{"compound": "Pb4STe3", "space_group": "R-3m", "system": "+3% biaxial strain in the (0001) plane, other dimensions held", "method": "r2SCAN meta-GGA", "calculated direct gap E_g,dir [eV]": 0.784}
{"compound": "MgSnSSe", "space_group": "P2/m", "system": "at p = 9 GPa", "method": "r2SCAN meta-GGA", "density of states N(E) averaged over approximately E_F ± 0.2 eV [states/eV per atom]": 0.050}
{"compound": "TlAlW2O8", "space_group": "P-3m1", "method": "MACE-MPA-0 (machine-learned potential)", "G_H [GPa]": 25.81, "polycrystalline Young's modulus (Hill) [GPa]": 62.25, "stiffness matrix element C11 [GPa]": 135.3, "stiffness matrix element C12 [GPa]": 51.86, "stiffness matrix element C13 [GPa]": 10.90, "stiffness matrix element C33 [GPa]": 23.11}
{"compound": "gold aluminum selenide AuAlSe₂", "space_group": "R-3m", "method": "vdW-DF2", "calculated direct gap E_g,dir [eV]": 0.882}
{"compound": "Ca-Au-Ga-Al compound Ca₂Au₂Ga₃Al", "space_group": "Cm", "system": "at p = 4 GPa", "method": "HLE17", "density of states N(E) averaged over approximately E_F ± 0.2 eV [states/eV per atom]": 0.313}
{"compound": "cubic Nb₃Sn", "method": "rSCAN", "density of states N(E) averaged over approximately E_F ± 0.2 eV [states/eV per atom]": 1.440}
{"compound": "Cu₂CdSiSe₂Te₂", "space_group": "C2", "method": "HSE06 hybrid DFT", "average volume per atom [Å³ per atom]": 25.3}
{"compound": "beryllium copper gallium telluride BeCuGaTe₃", "space_group": "Cc", "method": "HSE06 hybrid DFT", "calculated band gap E_g [eV]": 1.67}
{"compound": "AsAlNSb", "space_group": "P3m1", "method": "BEEF-vdW", "optical absorption threshold at 10 per micron [eV]": 0.991, "R(589 nm) [%]": 43.88, "absorption index k at 589 nm": 2.237, "real part of the complex refractive index at 193 nm": 1.167, "absorption index k at 193 nm": 2.200}
{"compound": "CdGa2O4", "space_group": "P-42m", "method": "GGA-PBEsol", "static dielectric constant κ": 8.2}
{"compound": "Ba-Hg-Pb compound BaHgPb", "space_group": "P6₃/mmc", "method": "r2SCAN meta-GGA", "average volume per atom [Å³ per atom]": 35.6}
{"compound": "Ba₂HfSTe₂Se", "space_group": "Immm", "system": "+1.6% equibiaxial strain in (010), other strain components zero", "method": "r2SCAN meta-GGA", "calculated band gap E_g [eV]": 0.62}
{"compound": "Hf₂WSi₂Ge", "space_group": "Cmmm", "method": "PET-MAD-S 1.6 (machine-learned potential)", "lowest optical phonon frequency at Γ (imaginary shown as negative) [1/cm]": 45.22}
{"compound": "Li₂GeSe₃", "space_group": "Cc", "method": "sX-LDA", "calculated direct gap E_g,dir [eV]": 2.254}
{"compound": "Au₃PSe₄", "space_group": "Pmn2₁", "method": "HSE06 hybrid DFT", "calculated band gap E_g [eV]": 0.56}
{"compound": "Ta-Cu-Al compound TaCu₂Al", "space_group": "P4/mmm", "method": "HSE06 hybrid DFT", "lowest optical phonon frequency at Γ (imaginary shown as negative) [1/cm]": 133.2}
{"compound": "gold zinc arsenide AuZnAs", "space_group": "P6₃mc", "method": "PET-OMat-S (machine-learned potential)", "stiffness matrix element C44 [GPa]": 15.53, "Voigt-Reuss-Hill Poisson ratio ν_VRH": 0.422, "polycrystalline longitudinal sound velocity [km s⁻¹]": 3.040, "transverse wave speed c_T in a polycrystalline solid [km s⁻¹]": 1.114, "θ_D from the mean sound velocity [K]": 135.8}
{"compound": "Fe-Ga-In compound Fe₅GaIn₂", "space_group": "P4/mmm", "method": "r2SCAN meta-GGA", "a-axis length [angstrom]": 6.390, "unit cell dimension c [angstrom]": 5.687, "crystallographic density D_x [g cm⁻³]": 8.276, "mean distance to the closest neighbouring atom [angstrom]": 2.616, "shortest Fe–X distance (X in the first shell) [angstrom]": 2.560, "distance from iron to the furthest atom in its first coordination sphere [angstrom]": 3.195}
{"compound": "barium strontium lead fluoride BaSrPbF₆", "space_group": "Imm2", "system": "+1% uniaxial strain parallel to [100]", "method": "r2SCAN meta-GGA", "strain energy E_s [meV per atom]": 0.274, "uniaxial tensile stress (negative in compression) [GPa]": 0.731}
{"compound": "Zn₃P₂O₈", "space_group": "P-1", "system": "-2.25% uniaxial strain parallel to [010]", "method": "GW (G0W0 from r²SCAN)", "remark": "doubtful: the pseudopotential, basis or grid may have caused an error", "calculated direct gap E_g,dir [eV]": 6.400}
{"compound": "Cu2Ge", "space_group": "Pnma", "method": "TM", "density of states N(E) averaged over approximately E_F ± 0.4 eV [states/eV per atom]": 0.309}
{"compound": "Au-Cu compound Au₃Cu₂", "space_group": "P-3m1", "system": "uniaxial ε_[11-20] = +3.6%, ε_⊥ = 0", "method": "EAM (force field)", "strain energy E_s [meV per atom]": 7.586, "uniaxial tensile stress (negative in compression) [GPa]": 4.026}
{"compound": "Zn3Sn3S4Se2", "space_group": "C2/m", "method": "GGA-PBEsol", "formation enthalpy [eV atom⁻¹]": -0.43}
{"compound": "BaPd2Zn", "space_group": "Pmmn", "method": "SevenNet-l3i5 (machine-learned potential)", "bulk modulus K [GPa]": 42}